PBEsol gives rhombohedral ordered Ga$_{0.2}$In$_{0.6}$Al$_{0.2}$N in #160 a volume of 13.6 Å³ per atom. HSE06 gives monoclinic C$_{10}$H$_{8}$I$_{2}$N$_{2}$Ni in #15 (on the lattice of C10H8I2N2Pt) a calculated smallest direct gap of 2.346 eV and a hole mass (harmonic mean over directions) of 2.720 m_e. PET-OMAD-S (machine-learned potential) predicts that tetragonal Sr$_{2}$HgGe in #123 (P4/mmm order with 67% unlike pairs) has a formation energy of -0.55 eV per atom. HSE06 predicts that tetragonal CoNi$_{3}$ in #129 (remark: doubtful: the cell isn't fully relaxed) has a net magnetic moment of 1.10 μB per atom. In experiments on Co0.25Ni0.75 (alloy, fcc, Fm-3m), the saturation moment per atom is 0.876 μB (298 K). LDA gives Pb2SnS3 in Pmmn (-1% biaxial strain in the (001) plane) a volume of 24.3 Å³ per atom. PBEsol gives cubic Sr$_{2}$FeWO$_{6}$ (SFWO) in #225 (spins ferromagnetic) a formation energy of -2.43 eV per atom. LAK predicts that tetragonal LaSb$_{2}$O$_{4}$Cl in #123 has a formation energy of -2.25 eV per atom. PBEsol gives Cu2ZnIn2Se5 in Cm a shear modulus (Hill average) of 23.59 GPa, a Young's modulus (Hill average) of 62.93 GPa, a Poisson's ratio (Hill average) of 0.334, a longitudinal speed of sound in a polycrystal of 4.067 km/s, a transverse speed of sound in a polycrystal of 2.032 km/s and an elastic Debye temperature of 236.1 K. HSE06+D3(BJ) predicts that monoclinic C$_{22}$H$_{12}$S$_{2}$ in #4 (at 2 GPa) has a mean electron effective mass of 1.56 electron masses. r²SCAN gives tetragonal Ti$_{4}$MoCu$_{3}$ in #123 (-2.4% uniaxial strain along [100]) a net magnetic moment of 0.29 μB per atom. HSE06 predicts that rhombohedral Ag$_{3}$NbS$_{3}$Te in #160 has a calculated band gap of 2.28 eV. PET-MAD-S 1.6 (machine-learned potential) predicts that orthorhombic Ti$_{2}$NbNi$_{3}$Cu$_{3}$Al$_{3}$ in #44 has a volume of 13.1 Å³ per atom. PBEsol+SOC predicts that CrAs in I41md (on the lattice of VAs) has a net magnetic moment of 0.49 μB per atom. Measurements on CrAs (zincblende, F-43m) find a saturation moment per atom of 1.5 μB (film, 300 K, epitaxial on GaAs(001), field in plane, SQUID magnetometry). HSE06+D3 gives AsCl3 in R-3 (at 1.5 GPa) a lowest optical phonon at the zone centre (negative if imaginary) of 53.72 cm⁻¹. r²SCAN+rVV10 predicts that triclinic Fe$_{3}$As$_{2}$O$_{8}$ in #2 has a calculated band gap of 0.49 eV. EAM (force field) gives monoclinic Pt$_{4}$Au$_{2}$Ag$_{3}$ in #12 a lowest optical phonon at the zone centre (negative if imaginary) of 55.57 cm⁻¹.